A (10-10) slab of CoIn (P6/mmm) (10.4 Å thick film) was studied in r2SCAN, where its calculated bandgap equals 0.00 eV.
The (110) surface of ScIrCoGa (F-43m) (8.6 Å film) was studied in LDA, where its calculated bandgap equals 0.00 eV.
ordered Mg0.4Cd0.6Se0.4Te0.6 (F222) was studied in HSE06, where its calculated bandgap equals 1.98 eV.
Within r2SCAN, a (11-20) slab of Tl2MnSnCl6 (R-3) (3.7 Å thick film) (remark: not the ground state) is found to have a calculated bandgap of 1.48 eV.
Within PBEsol, a (110) slab of MnFeNiGa (F-43m) (4.0 Å thick film) is found to have a calculated bandgap of 0.00 eV.
Within HSE06, Sc3AuAl2 (P4/mmm) is found to have a calculated bandgap of 0.00 eV.
A (101) slab of Sc5IrNi4 (P4/mmm) (9.2 Å thick film) was studied in HSE06, where its calculated bandgap equals 0.00 eV.
Within PBEsol, Au2AgPd7Sn2 (Cm) is found to have a calculated bandgap of 0.00 eV.
Within r²SCAN-L, YbPdIr (Imma) (remark: 4f levels left out) is found to have a calculated bandgap of 0.00 eV.
Within PBEsol, a (001) slab of NbSi (P213) (10.0 Å thick film) is found to have a calculated bandgap of 0.00 eV.
Pd2Bi2TeSe (P21) was studied in PBEsol, where its calculated bandgap equals 0.00 eV.
Within HSEsol, AuAg2In (P-3m1) is found to have a calculated bandgap of 0.00 eV.